{"compound": "HfSiO₄ (amorphous)", "system": "reaction Hf-O + H2O → Hf-OH + H-O of one molecule with one Hf-O bond, at one 1.98 Å bond picked as typical, with the attacked Hf bonded to 6 O, and the leaving O to 1 Si and 1 Hf at an angle of 134° to the bond, with the molecule beside it, before it reacts", "method": "r2SCAN+rVV10", "remark": "a learned potential made the glass; other bonds change too", "Bader charge of the attacked Hf [e]": 2.70, "Bader charge of the leaving O [e]": -1.49, "Bader charge of the molecule's O [e]": -1.31, "Bader charge of the transferred H [e]": 0.68}
{"compound": "amorphous HfO2", "system": "reaction Hf-O + HBr → Hf-Br + H-O of one molecule with one Hf-O bond, at one 2.21 Å bond picked as typical, with the attacked Hf bonded to 6 O, and the leaving O to 4 Hf at angles of 92°, 97° and 121° to the bond, in the product", "method": "r2SCAN+rVV10", "remark": "a learned potential made the glass; other bonds change too; the molecule falls apart with no barrier", "Bader charge of the attacked Hf [e]": 2.60, "Bader charge of the leaving O [e]": -1.31, "Bader charge of the molecule's Br [e]": -0.61, "Bader charge of the transferred H [e]": 0.63}